Calculated properties

formula  space group  functional  result
Pt2InBi2  P21/m  r2SCAN meta-GGA  mean atomic volume 25 Å^3/atom
VCu  No. 11  r2SCAN meta-GGA  logarithmic volume derivative of the magnetic moment 2.39; K 150 GPa
LiPaNS  No. 166  r2SCAN meta-GGA  mean atomic volume 17 Å^3/atom
CdBeS2  No. 33  r2SCAN meta-GGA  K_0 76 GPa
Sc5Au2Ga2  Cmce  r2SCAN meta-GGA  N(E_F) 0.59 per eV per atom
Li2NiRh2O6  No. 12  r2SCAN+U  ⟨V_Bader⟩(Li) 3.0 Å^3; ⟨V_Bader⟩(Ni) 8.0 Å^3; ⟨V_Bader⟩(Rh) 11.1 Å^3; ⟨V_Bader⟩(O) 12.2 Å^3
RbPt2Te3  R-3m  r2SCAN+rVV10  m_h (∥ ab) 0.63 m₀; m_h* (∥ c) 0.70 m₀
Y2CoRhB2N2  No. 115  r2SCAN meta-GGA  unscreened free-carrier plasma energy ħω_p 3.01 eV; smallest eigenvalue of the unscreened plasma frequency tensor 2.84 eV; lowest plasmon energy ħω_pl 12.95 eV; solar-weighted absorptance of an optically thick sample 52 %; light transmittance τ_v of a 10 nm layer 43 %; width of the energy range where the principal components of Re ε differ in sign 0.00 eV
C8H8N18O8  No. 2  r2SCAN+rVV10  energy above the ground-state hull 479 meV atom⁻¹; atomization energy per atom 4.59 eV/atom; volumetric mass density 1.95 g cm⁻³
Ni3ZnGa2  No. 123  r2SCAN meta-GGA  ε_2 at 3 eV excluding the intraband (Drude) term 7.7; ε_2 at 5 eV excluding the intraband (Drude) term 8.5
Th2CoAu  No. 11  r2SCAN meta-GGA  ε_1 at 633 nm -5.2; optical dielectric constant (imaginary part, 633 nm) 24
BaSn  No. 63  r2SCAN meta-GGA  ε_2 at 0.5 eV excluding the intraband (Drude) term 14; ε_2 at 0.75 eV excluding the intraband (Drude) term 15; ε_2 at 1 eV excluding the intraband (Drude) term 5.8; ε_2 at 1.25 eV excluding the intraband (Drude) term 4.3; ε_2 at 1.5 eV excluding the intraband (Drude) term 6.3; ε_2 at 2 eV excluding the intraband (Drude) term 15
TaNiSe3  No. 11  r2SCAN+rVV10  principal component of the electric field gradient at the nickel site -3.59 ×10²¹ V/m²; EFG asymmetry parameter η at the Ni site 0.13; magnitude of C_Q(Ni) 14.1 MHz; highest zero-field quadrupole resonance frequency of the Ni nuclei 7.06 MHz; principal component of the electric field gradient at the tantalum site 16.5 ×10²¹ V/m²; EFG asymmetry parameter η at the Ta site 0.42
La2YAu  No. 99  r2SCAN meta-GGA  Y–Au nearest-neighbor distance 3.04 Å; La–Au nearest-neighbor distance 3.33 Å; La–Y nearest-neighbor distance 3.61 Å
SrPdPt3B  P6/mmm  r2SCAN meta-GGA  Pt–B nearest-neighbor distance 2.19 Å; Pd–Pt nearest-neighbor distance 2.79 Å; Sr–Pt nearest-neighbor distance 3.15 Å; Sr–Pd nearest-neighbor distance 3.19 Å
PbGaTaO5  No. 15  r2SCAN meta-GGA  ⟨V_Bader⟩(Pb) 21.2 Å^3; ⟨V_Bader⟩(Ga) 8.9 Å^3; ⟨V_Bader⟩(Ta) 8.9 Å^3; ⟨V_Bader⟩(O) 14.4 Å^3